Simulation summary

r2SCAN+rVV10 gives Hf(NMe2)4 adsorbed on bare β-Si3N4(0001) (non-dissociative adsorption, θ = 0.67 nm⁻²) (remark: not checked against measurements; partly dissociated, with a bond stretched by over 18%; the surface is metastable, as it has a lower form) an adsorption energy (negative if bound) of -8.63 eV.